Calculated properties

Formula, Space group, System, Method, Remark, Lowest optical phonon at the zone centre (negative if imaginary) [cm⁻¹]
Mg4PtRh, Cmmm, -, PET-OMat-S (machine-learned potential), -, 105.3
C4F12O5Sb2, C2/c, at a pressure of 3 GPa, r2SCAN+D3(BJ), -, 39.00
Ti6NbAl5, Cmmm, -, SevenNet-l3i5 (machine-learned potential), doubtful: it relaxed to a cell whose proportions differ from the given one's by over 8%, -79.09
Cs2GeTe2, Ibam, -, PET-OMAD-S+D3(BJ) (machine-learned potential), -, -34.26